GeSi₆C [R3m, #160], (112̄0) face, 9.2-Å-thick slab
functional: r2SCAN
near-Fermi-level density of states (DOS, window half-width ≈ 0.2 eV): 0.228 states/eV per atom